LaNiIr (Imma), (001) face, without spin polarization; DFT (r2SCAN); WF 3.07 eV
ytterbium borate (R-3c); DFT (r2SCAN) (remark: the magnetic order is undecided); highest magnetic moment on any atom 0.93 μ_B; net magnetization 0.20 T; energy gain of the FM state over the most stable alternative spin configuration 0.0 meV per magnetic atom
Ca<sub>6</sub>MgGa<sub>5</sub> (Cmmm); DFT (r2SCAN); volume 25.1 A^3/atom
LiCd<sub>2</sub>Al<sub>5</sub>Te<sub>10</sub> (I-4); hybrid DFT (HSE06); calculated E<sub>g</sub>^SOC 2.39 eV
GeSCl<sub>2</sub> (Pna2<sub>1</sub>); hybrid DFT (HSE06); calculated direct band gap 4.87 eV; mass per unit volume 2.02 g cm⁻³
MgSn<sub>4</sub>Se<sub>5</sub> (R-3m); hybrid DFT (HSE06); calculated bandgap energy 0.00 eV
Th<sub>3</sub>PaC<sub>4</sub> (Cm); DFT (r2SCAN); volume 19.6 A^3/atom
HfTi<sub>3</sub>C<sub>3</sub>N (P2<sub>1</sub>/m); DFT (r2SCAN); mass per unit volume 7.30 g cm⁻³; E<sub>compound</sub> − E<sub>competing</sub> phases 33 meV per atom; crystal binding energy relative to isolated atoms 7.25 eV atom⁻¹; Fermi-level density of states 0.16 per eV per atom
MnPd<sub>4</sub> (I4/m); DFT (r2SCAN); E<sub>f</sub> -0.29 eV atom⁻¹
Sc6WO12 (R-3); DFT (r2SCAN); E<sub>f</sub> -3.56 eV atom⁻¹; vs experiment: formation enthalpy = -6577.2 kJ/mol
CdZn<sub>2</sub>F<sub>6</sub> (P4<sub>2</sub>/mnm); hybrid DFT (HSE06); calculated direct band gap 5.61 eV; calculated E<sub>g</sub>^SOC 5.60 eV
Cu2WS4 (P-42m), (001) surface; DFT (r2SCAN); surface formation energy 0.04 J m-2